Computed values

At the DFT-LDA level, the neutral O self-interstitial (O_i) in V6WO12 (R-3) (calculated in a cell of 38 atoms) shows an average DOS within approximately ±0.4 eV of the Fermi level of 0.601 states/eV per atom, a spin polarization near EF of 70.42 %, a total magnetization of the cell of 22.13 μ_B and a largest local spin magnetic moment μ_spin of 1.715 μ_B. According to r2SCAN-L, Sc at the Cu position (Sc_Cu) (site 2 of 2) in enargite-type Cu3SbS4 (1 in every 12 substituted) has an average DOS within approximately ±0.4 eV of the Fermi level of 0.353 states/eV per atom. At the r²SCAN level, Mo at the Ti position (Mo_Ti) in Ti3Zn3N (Fd-3m) (1 in every 12 substituted) shows an average DOS within approximately ±0.4 eV of the Fermi level of 0.604 states/eV per atom. At the HSE level, Pt at the Ir position (Pt_Ir) (6-fold site) in Ir3Ni5Si8 (Cm) (1 in every 6 substituted) shows an average DOS within approximately ±0.4 eV of the Fermi level of 0.164 states/eV per atom.